Simulation summary

Cd4S2TeSe in I-4m2 by HSE06 hybrid DFT (remark: doubtful: the cell and its end members may not have kept one structure) → energy of mixing from Cd2SSe and Cd2STe in the I41/amd structure 14.56 meV/atom